Formula; Space group; Case; Theory; Result; expt.
AlGeO3; P63/mcm; start: r²SCAN, carriers: holes; G0W0 from r²SCAN, with spin-orbit coupling where it matters, averaged at 300 K, over all directions; direction-averaged hole mass from G0W0 0.70 m₀; -
triclinic K6(XeO6)(O2); P-1; -; r2SCAN meta-GGA; "density ρ 3.11 g/cm3; energy relative to competing phases 113 meV/atom; crystal binding energy relative to isolated atoms 2.76 eV atom⁻¹"; -
anatase TiO2; I41/amd; -; r²SCAN+U; "elastic shear modulus 62 GPa; elastic modulus 170 GPa"; "TiO2 (rutile, P42/mnm): shear modulus = 113.1 GPa; TiO2 (tetragonal): Young's modulus = 283 GPa"
orthorhombic KBa2AlTe4; Pnma; -; HSE06 hybrid DFT; calculated direct band gap 3.00 eV; -
tetragonal Tl2CdSiTe4; I-42m; (310) facet; r2SCAN meta-GGA; surface energy γ 0.2 J/m^2; -
monoclinic K2SnNb3O8F; Cm; -; r2SCAN meta-GGA; formation energy -2.6 eV atom⁻¹; -
NaSc2B2O2; R-3m; spin-orbit: if heavy; r2SCAN meta-GGA; r2SCAN resistivity of a square wire of width 8 nm at 300 K, including any spin-orbit correction 94.0 micro-ohm cm; -
orthorhombic Be2SiS4; Pmn2_1; -; r²SCAN+rVV10; formation energy -1.0 eV atom⁻¹; -
Pd3BeZn2; P4/mmm; -; DFT (PBEsol); "elastic shear modulus 73 GPa; elastic modulus 193 GPa"; -
hexagonal Zr2BAs; P6_3/mmc; -; r2SCAN meta-GGA; formation energy -1.0 eV atom⁻¹; -
CuHfO3; P21/c; -; r²SCAN+U; compression modulus 188 GPa; -
L21 ScAg2In; -; -; r2SCAN meta-GGA; compression modulus 96 GPa; -
LiVO2; Cmc21; -; r²SCAN+U; compression modulus 123 GPa; -
monoclinic Pb2GeTa4O13; P2_1; -; r2SCAN meta-GGA; volume 15 A^3/atom; -
orthorhombic LiCuSi; Pnma; -; r2SCAN meta-GGA; calculated band-gap energy 0.0 eV; -
orthorhombic CoAlSi; Pnma; -; r2SCAN meta-GGA; volume 12 A^3/atom; -
rhombohedral Th3PaC4; R-3m; spin-orbit: if heavy; Eliashberg theory (on r²SCAN's linear response, with PBEsol's spin-orbit correction); "ξ0 (clean limit, r2SCAN + any SOC correction) 129 nm; superconducting gap variation across the Fermi surface (r2SCAN, SOC-corrected where applicable) 18 %; electron–phonon coupling constant times mean square phonon energy (r2SCAN, including any spin–orbit correction) 592 meV²"; -
orthorhombic TlNbO2F2; Amm2; -; HSE06 hybrid DFT; calculated band-gap energy 3.9 eV; -
tetragonal CuHgZnGaTe4; I-4; -; r2SCAN meta-GGA; energy relative to competing phases 13 meV/atom; -
rhombohedral BeGaBO4; R3; temperature: 300; DFT (PBEsol); "phonon thermal conductivity κph in the best heat-conducting direction at 300 K (Boltzmann transport, PBEsol functional) 23.94 W m⁻¹ K⁻¹; PBEsol-BTE mean phonon thermal conductivity at 300 K neglecting phonon-isotope scattering 18.97 W m⁻¹ K⁻¹; proportion of heat-carrying phonon scattering caused by 4-phonon interactions at 300 K (Peierls-Boltzmann equation, DFT-PBEsol) 3.3 %; phonon mean free path at 50% cumulative lattice thermal conductivity at 300 K (BTE, PBEsol) 184.6 nm; PBEsol lattice thermal conductivity κa at T = 300 K from the Peierls–Boltzmann equation 16.18 W m⁻¹ K⁻¹; κph,b (300 K, PBEsol BTE) 16.18 W m⁻¹ K⁻¹"; -
hexagonal Tc; P6_3/mmc; -; time-dependent r²SCAN; TDDFT principal electron energy-loss peak position 28.3 eV; -
tetragonal Cs2MgCl4; I4/mmm; temperature: 300; Boltzmann equation in PET-MAD, on a structure that the potential relaxed and DFT didn't; "average phonon thermal conductivity at 300 K from Boltzmann transport with an ML potential 1.08 W m⁻¹ K⁻¹; BTE-calculated κ_latt in the direction of easiest heat flow at 300 K (ML interatomic potential) 1.29 W m⁻¹ K⁻¹; phonon thermal conductivity κph in the direction where it is lowest, from the Boltzmann equation with an ML potential at 300 K 0.65 W m⁻¹ K⁻¹; ratio of κL along the most conductive direction to that along the least conductive at 300 K (Boltzmann transport, ML interatomic potential) 1.98; average lattice thermal conductivity without isotope scattering at 300 K from the Boltzmann transport equation with a machine-learned interatomic potential 1.09 W m⁻¹ K⁻¹; mean relative phonon linewidth at 300 K (BTE, machine-learning potential) 6.15 %"; -
orthorhombic GaSeCl; Pnnm; gap: HSE06, wavelength: 193, period: 100, width: 30, height: 150; Meep, on r²SCAN with the gap of HSE06; "extinction ratio of the wire-grid polarizer at 193 nm 39.5 dB; transmittance of the wire-grid polarizer at 193 nm 26 %"; -
hexagonal TaC; P6_3/mmc; -; r2SCAN meta-GGA; "energy relative to competing phases 11 meV/atom; density of states at the Fermi level 0.24 per eV per atom"; -